First-principles data

RPBE gives a rock-salt TiN(001) slab (12.7 Å film) a density of states within about 0.2 eV of the Fermi energy of 0.372 states/eV per atom.

GGA-PBE predicts that an ordered In0.5Al0.5N(11-20) slab (space group P3m1) (6.6 Å film) (remark: doubtful: it includes the strain energy of another functional's geometry) has an E_surf of 1.3 J/m^2.

PET-MAD-S 1.6 (machine-learned potential) predicts that PbAl (space group P4/mmm) has an atomic volume of 24 A^3/atom.

GGA-PBEsol gives an α-Ti3Au(111) slab (13.9 Å film) a density of states within about 0.2 eV of the Fermi energy of 1.609 states/eV per atom.

r²SCAN gives a neutral Cu-site vacancy (V(Cu)) in CuBa2O2Cl (space group R-3m) (24-atom cell) a total spin moment per cell of 1 μ_B and a maximum atom-resolved spin moment of 0.154 μ_B.

GGA-PBE predicts that a neutral Ga-on-As antisite (site 3 of 6) in InGa2As3 (space group P3m1) (36-atom cell, from the pure elements) has a formation enthalpy of 1.9 eV.

HSE06@PBE gives a freestanding sheet of ordered GaTe0.5S0.5 a calculated electronic band gap of 1.6 eV.

GGA-PBEsol gives an ordered BaSi1.5Ge0.5(010) slab (space group Imm2) (9.4 Å film) an avg. NN distance rNN of 2.661 angstrom, a z_max − z_min of the slab's atomic positions of 7.191 angstrom and a minimum distance between any two atoms of 2.325 angstrom.

GGA-PBE gives a rock-salt BaTe(110) slab (space group Fm-3m) (7.5 Å film) an avg. NN distance rNN of 3.484 angstrom, a z_max − z_min of the slab's atomic positions of 4.982 angstrom and a minimum distance between any two atoms of 3.435 angstrom.

GGA-PBEsol gives an O dopant on a N site (O(N)) in BN (space group Cmc21) (under +1.6% of biaxial strain in the (11-20) plane, 1 in 16) (remark: doubtful) a maximum atom-resolved spin moment of 0.369 μ_B.

LDA gives the (11-20) surface of GaAlNP (space group P3m1) (5.2 Å film) an electron affinity χ of 4.4 eV.

MS2 predicts that AlInGa2O6 (space group P-3m1) (remark: doubtful: it includes the strain energy of another functional's geometry) has a ΔH_mix relative to InGaO3 (P63/mmc) and AlGaO3 (P63/mmc) of 25.05 meV per atom.

GGA-PBE predicts that a HfTiCN(11-20) slab (space group R3m) (6.3 Å film) has a WF of 3.1 eV.

LDA (VWN) predicts that ordered Cd0.5Hg0.5Te (space group P-4m2) (remark: doubtful: it includes the strain energy of another functional's geometry) has a ΔH_mix relative to HgTe (F-43m) and CdTe (F-43m) of 4.630 meV per atom.

PBE+D3(BJ) gives a sheet of TiSSe (space group P3m1) (1 layer) (remark: doubtful) a WF of 5.4 eV.

LDA gives the (11-20) surface of HfTiC (space group R3m) (4.8 Å film) a density of states within about 0.2 eV of the Fermi energy of 1.035 states/eV per atom.

PBE+D3(BJ) gives a freestanding sheet of GaTe an E_vac − E_VBM of 5.3 eV.

SCAN gives a rock-salt MgS(001) slab (12.9 Å film) an E_vac − E_VBM of 5.8 eV.

GGA-PBE predicts that a (11-20)-oriented slab of LuLaO3 (about 8 Å thick (on the ordered crystal's own axes), with Sc for the outermost La) has an avg. NN distance rNN of 2.094 angstrom, a z_max − z_min of the atomic positions of 5.816 angstrom and a minimum distance d_min from a substitution site to any atom in the rest of the slab of 1.984 angstrom.

r²SCAN gives AlInO3 (space group R3c) a hole effective mass mh* harmonically averaged over directions of 2.757 m0, a Hill-averaged shear modulus GH of 108.3 GPa, a Young's modulus (Voigt–Reuss–Hill average) of 273.3 GPa, a C11 of 399.6 GPa, a C12 of 163.8 GPa and a C13 of 93.63 GPa.

GGA-PBEsol gives a neutral P-site vacancy (V(P)) (site 2 of 7) in In6GaP7 (space group R3m) (42-atom cell) an average nearest-neighbor outward relaxation at the defect site of -0.316 angstrom and a maximum host-atom displacement Δr_max of 0.380 angstrom.

GGA-PBE predicts that MgGaInO4 (space group R3m) has a length of lattice vector a of 3.384 angstrom, a lattice constant c of 25.58 angstrom, a density of 5.359 g/cm³, an avg. NN distance rNN of 2.011 angstrom and a minimum distance between any two atoms of 1.952 angstrom.

GGA-PBEsol gives a neutral Ge antisite on the Sn site (Ge(Sn)) in SnCdLi2Ge2 (space group R3m) (24-atom cell) an average nearest-neighbor outward relaxation at the defect site of -0.105 angstrom and a maximum host-atom displacement Δr_max of 0.119 angstrom.

HSE06@PBE predicts that a sheet of PdPtSe2S2 has an E_vac − E_VBM of 6.0 eV.